Computed values

crystal; space group; system; functional; result
SnGe; P63mc; -; DFT-PBE; "G_H 29.76 GPa; Hill Young's modulus E_H 73.65 GPa; elastic constant C11 90.25 GPa; elastic constant C12 29.40 GPa; elastic constant C13 19.38 GPa; elastic constant C33 104.1 GPa"
ordered AlSb₀.₂₅As₀.₇₅; P-43m, #215; using the Ga₄SbAs₃ cell parameters; GFN1-xTB (tight binding); "G_H 21.91 GPa; Hill Young's modulus E_H 54.74 GPa; elastic constant C11 57.66 GPa; elastic constant C12 25.76 GPa; elastic constant C44 27.10 GPa; Hill-averaged Poisson ratio 0.249"
WSO₆; P4/mmm, #123; -; PET-OMat-S (machine-learned potential); "G_H 113.0 GPa; Hill Young's modulus E_H 272.3 GPa; elastic constant C11 444.0 GPa; elastic constant C12 25.24 GPa; elastic constant C13 -0.82 GPa; elastic constant C33 448.0 GPa"
VHfCN; R3m; -; PET-OMat-S (machine-learned potential); "G_H 145.1 GPa; Hill Young's modulus E_H 364.3 GPa; elastic constant C11 447.9 GPa; elastic constant C12 154.6 GPa; elastic constant C13 147.9 GPa; elastic constant C33 436.1 GPa"